DFT results

Formula; Symmetry; System; Theory; Remark; Result; measured
monoclinic tantalum(V) oxide; C2/m; external pressure of 12 GPa; hybrid DFT (HSE06); -; "strong-absorption edge at α = 10 × 10⁴ cm⁻¹ 4.808 eV; index of refraction at 589 nm 2.112; imaginary part of the refractive index at 589 nm 0.000; index of refraction at 193 nm 2.341"; Ta2O5 (phase not stated) at ambient pressure: refractive index 2.28 (at 400 nm)
Xe; P63/mmc; at 4.5 GPa; HSE06+D3; without LO-TO splitting; highest phonon wavenumber at q = 0 (without LO–TO splitting) 94 1/cm; -
AgZnIn2; R-3m; -; hybrid DFT (HSE06); doubtful: the k-mesh, or the interpolation on it, may be too coarse; "DOS near E_F (about ±0.2 eV) 0.258 states/eV per atom; mean magnitude of the group velocity on the Fermi surface 10.49 10⁵ m/s"; -
ZnHgSSe; P3m1; -; Stillinger-Weber (force field); -; volume per atom 24 A^3/atom; -